Computed values

formula; symmetry; case; method; remark; result
In2MnZr2S6; C2/m; (010) surface, 5.4 Å film; PBEsol; "not the ground state; doubtful"; electron work function 4.2 eV
MgCd2Se3; P-3m1; (10-10) surface, 10.3 Å film; HSEsol; -; calculated E_gap 1.1 eV
LiFeO3; Pnna, #52; -; PBEsol; not the ground state; net spin moment 0.6 μ_B/atom
PtNi3Cu2Al4(11-20) surface; P3m1, #156; 8.0 Å thick film; LDA; -; calculated E_gap 0.0 eV
BPSe4; I-4, #82; -; TM; -; "calculated maximum gap around the Fermi energy 1.347 eV; calculated HOMO-LUMO gap 1.347 eV"
Ta8Ir; I4/mmm; neutral Ta vacancy (8-fold site), 27-atom cell; optPBE-vdW; -; mean density of states in a window of roughly ±0.4 eV centred on EF 0.911 states/eV per atom
CdHfF6(001) surface; Fm-3m, #225; 4.2 Å thick film; optPBE-vdW; -; valence band maximum below the vacuum level 9.3 eV
CrPt2Ni; P4/mmm, #123; W-on-Cr substitution, with 25% tungsten; r2SCAN+SOC; -; "mean density of states in a window of roughly ±0.4 eV centred on EF 0.863 states/eV per atom; net spin magnetic moment per cell 11.78 Bohr magnetons; max. atomic spin moment ms 3.307 Bohr magnetons; largest orbital moment magnitude on any atom 0.052 Bohr magnetons"
L12 CrPt3; Pm-3m; Ge substituting for Pt, 4.17% Ge; r2SCAN; -; "mean density of states in a window of roughly ±0.4 eV centred on EF 0.934 states/eV per atom; spin polarization near the Fermi level 58.80 %; net spin magnetic moment per cell 24.88 Bohr magnetons; max. atomic spin moment ms 3.248 Bohr magnetons"
CsCl-type VRu; -; -; PBEsol+DMFT; -; "largest local d moment surviving at long times in the paramagnet 0.445 Bohr magnetons; maximum instantaneous local moment of a d shell 1.887 Bohr magnetons"
CdFe2O4; I41/amd, #141; neutral F interstitial, 28-atom supercell; PBEsol; doubtful; max. atomic spin moment ms 3.639 Bohr magnetons
Sb2S3; P21/m, #11; 2D form, layer number N = 1; EV93; -; electron affinity 3.4 eV
V8W(101) surface; I4/mmm, #139; 8.5 Å thick film; HSE06; doubtful: it includes the strain energy of another functional's geometry; γ_surf 2.8 J/m2
MnPtCuAl; F-43m, #216; -; HSE06; -; net spin moment 1.0 μ_B/atom
Ti2WMoS8; Imm2, #44; neutral vacancy on the S sublattice (site 1 of 4), 24-atom supercell; r2SCAN+D3(BJ); doubtful: the average over energy may be far from the value at the Fermi level itself, and can even change the other way; mean density of states in a window of roughly ±0.4 eV centred on EF 0.345 states/eV per atom
Ru3CuAl6; Amm2, #38; -; r2SCAN+D3(BJ)-ATM; -; V/N 13 Å3/atom